We ran r2SCAN+D3(BJ)+SOC on the (11-20) surface of In4P3Sb (R3m) (10.7 Å film) and found that its electron affinity χ is 3.99 eV.

When the (100) surface plane of ordered Mg<sub>0.5</sub>Zn<sub>0.5</sub>O (Pna2<sub>1</sub>) (thickness t = 14.1 Å) is calculated with DFT (r2SCAN), the electron affinity χ is 3.29 eV.